Calculated properties

Task: estimate the PBEsol result for Mn3Pt4Ni [Cmmm] (+3.6% uniaxial strain along [100]).
Answer: magnetic moment 0.00 μB/atom